Simulation summary

Cu2Sb-type manganese aluminum germanide (P4/nmm), at 15 GPa; DFT (LDA); net magnetization: 0.62 μ_B/atom [measured: MnAlGe (Cu2Sb type, P4/nmm) at ambient pressure: saturation moment per atom = 0.567 μB]
Al2 Fe3 Ge1 (P-3m1), lattice fixed to that of Fe3Al2Si; r2SCAN+SOC; net magnetization: 0.17 μ_B/atom
B20 manganese monogermanide, at 5 GPa; DFT-r2SCAN; net magnetization: 1.15 μ_B/atom [measured: MnGe (B20, P213) at ambient pressure: saturation moment per atom = 0.95 μB (in a saturating field, 5 K, approximate; field-induced technical saturation above about 13 T, helimagnet, magnetization curves)]
Cs1 Cu1 F6 Fr2 (Fm-3m); DFT-r2SCAN; net magnetization: 0.20 μ_B/atom
L12 trinickel aluminide, under biaxial strain of +1.6% in the (001) plane; MS0; net magnetization: 0.26 μ_B/atom [measured: unstrained Ni3Al (L12, Pm-3m): saturation moment per atom = 0.0575 μB]
Cr2 Fe1 Mo1 (Fm-3m); r2SCAN-L (remark: not the ground state); net magnetization: 0.54 μ_B/atom
Cu1 Gd1 O1 Se1 (P4/nmm), ε_[100] = +2.25%, uniaxial; HSEsol; net magnetization: 1.75 μ_B/atom
BaRhPO6 (P312); LDA+SOC; net magnetization: 0.00 μ_B/atom
Co2 Cr1 S4 (P-42m); rVV10; net magnetization: 0.26 μ_B/atom
Pb2CrO4 (I4/mmm), on the lattice of Ba2CrO4; DFT (LDA); net magnetization: 0.29 μ_B/atom
Cr1 Mn2 Ta2 Ti1 (C2/m); r2SCAN+rVV10 (remark: doubtful); net magnetization: 0.31 μ_B/atom
Co1 Li2 O2 S2 Sr2 (I4/mmm), ε_[001] = +1.5%, uniaxial; DFT-PBEsol; net magnetization: 0.21 μ_B/atom